First-principles data

| crystal | symmetry | system | functional | PM-phase electronic gap within DMFT [eV] | DMFT long-time local moment along one axis in the paramagnetic state, maximum over sites [μ_B] | largest instantaneous local magnetic moment along one axis from DMFT [μ_B] |
|---|---|---|---|---|---|---|
| Sr₁₀MnRu₄O₂₀ | I4/m | double counting: following, bands: pbesol, kelvin: 600 | PBEsol+DMFT at 600 K, paramagnetic | 0.0 | 3.78 | 3.90 |